Simulation summary

With vdW-DF-cx, we obtain for TaNbTe2 (P-62m) a density of states within about 0.4 eV of the Fermi level of 0.717 states/eV per atom.

With DFT-r2SCAN, we obtain for Mg$_{2}$Sb$_{2}$O$_{7}$ (C2/m) a static dielectric constant of 9.8.

With SevenNet-l3i5 (machine-learned potential), we obtain for Sb$_{2}$O$_{2}$S (C2/c) (remark: doubtful: it relaxed to a cell whose proportions differ from the given one's by over 8%) a lowest optical phonon at the zone centre (negative if imaginary) of -70.17 cm⁻¹.

Calculations on Al3NPAs (Imm2) with DFT-PBEsol yield a shear modulus (Hill average) of 50.00 GPa, a Young's modulus (Hill average) of 128.9 GPa, a Poisson's ratio (Hill average) of 0.289, a Vickers hardness (empirical estimate) of 7.550 GPa and a longitudinal speed of sound in a polycrystal of 7.186 km/s.